LDA+SOC gives ZrZnSn2 (P4/mmm) (at 1.5 GPa) a density of states within about 0.2 eV of the Fermi level of 0.566 states/eV per atom and a mean Fermi velocity of 6.365 10⁵ m/s. r²SCAN gives trigonal Ga3PSb2 (P3m1) (P = 2 GPa) a density of states within about 0.2 eV of the Fermi level of 0.026 states/eV per atom. rSCAN predicts that orthorhombic Ag2PtZr (Cmcm) has a density of states within about 0.2 eV of the Fermi level of 0.527 states/eV per atom. vdW-DF3-opt1 gives orthorhombic AuTa2 (Fmmm) (in the Ta2Pd lattice) a density of states within about 0.2 eV of the Fermi level of 0.628 states/eV per atom and a mean Fermi velocity of 5.101 10⁵ m/s. HSE12s gives half-Heusler PtMgSb (+1% biaxial strain parallel to (110)) a density of states within about 0.2 eV of the Fermi level of 0.349 states/eV per atom, a mean Fermi velocity of 9.408 10⁵ m/s, an energy relative to the unstrained cell of 1.844 meV/atom and a mean in-plane stress, positive in tension of 1.574 GPa. SCAN+rVV10 gives Hf3TiCN3 (Pmmm) a density of states within about 0.2 eV of the Fermi level of 0.344 states/eV per atom. HSE12s predicts that rhombohedral Au3VY2 (R-3m) has a density of states within about 0.2 eV of the Fermi level of 0.478 states/eV per atom, a spin polarisation near the Fermi level of -28.75 % and a largest spin moment on one atom of 3.020 μB. DFT-LDA gives Mg3Ti3In2 (Amm2) a density of states within about 0.2 eV of the Fermi level of 0.754 states/eV per atom. DFT-LDA predicts that SrIr2B2 (Fddd) has a density of states within about 0.2 eV of the Fermi level of 0.173 states/eV per atom. rVV10 predicts that rhombohedral Mo4Se3 (R-3m) has a density of states within about 0.2 eV of the Fermi level of 0.592 states/eV per atom. r²SCAN-L gives tetragonal Ti2Si2TeSe (P4mm) (remark: doubtful: it relaxed to a cell whose proportions differ from the given one's by over 8%) a density of states within about 0.2 eV of the Fermi level of 0.288 states/eV per atom. r²SCAN gives orthorhombic iron monophosphide (Cmcm) a density of states within about 0.2 eV of the Fermi level of 0.576 states/eV per atom and a mean Fermi velocity of 3.587 10⁵ m/s.